formula & symmetry & case & experiment & functional & polycrystalline Poisson's ratio ν (Hill average) & aggregate compressional wave velocity V$_{P}$ [km/s] & polycrystalline shear wave velocity [km/s] & Θ$_{D}$ (elastic) [K] \\
\hline
antifluorite sodium monoxide & - & external pressure of 2.5 GPa & - & PBEsol & 0.252 & 6.484 & 3.736 & 519.3 \\
zinc-blende CdS & F-43m & -3.6% biaxial strain in the (001) plane & unstrained CdS (P63mc): longitudinal speed of sound = 4.5 km/s (300 K), Debye temperature = 219 K; unstrained CdS (hexagonal, P63mc): Poisson's ratio = 0.38 (polycrystal, 293 K); unstrained CdS (wurtzite, P63mc): transverse speed of sound = 1.84 km/s & PBEsol & 0.391 & 4.213 & 1.785 & 207.6 \\
cubic boron monophosphide & - & external pressure of 20 GPa & BP (F-43m) at ambient pressure: Poisson's ratio = 0.19, Debye temperature = 985 K & PBEsol & 0.194 & 12.11 & 7.464 & 1121 \\
zinc-blende CdTe & F-43m & - & Poisson's ratio = 0.4, longitudinal speed of sound = 3.4 km/s (zincblende, 300 K), transverse speed of sound = 1.7 km/s (zincblende, 300 K), Debye temperature = 162 K (cubic, 300 K) & PBEsol & 0.348 & 3.230 & 1.559 & 160.4 \\